DFT results

r2SCAN ΔSCF predicts that an In atom (with a share of the trapped electrons; neighbours O at 2.13 and 2.27 Å; H at 2.34 Å; nearest metal Zn at 2.58 Å; 2.34 Å from the defect) at an O vacancy holding one H (charge -1; as H on metal; the missing O was bonded to 2 In and 2 Zn; nearest metals Zn at 1.7 Å, Zn at 1.9 Å, In at 2.7 Å, In at 2.7 Å and Ga at 3.2 Å) in amorphous phase of InGaZnO4 (270 K/ps quench) (remark: not checked against measurements; a learned potential made the glass; metals trap two of the electrons, and in HSE06 such forms are almost never as stable as charge +1; includes a lasting rearrangement of the glass; without the cell's charged background, about 0.2 eV higher per unit of positive charge) has an In 3d chemical shift in binding energy, referenced to the average of all In sites in the defect-free film of 0.32 eV.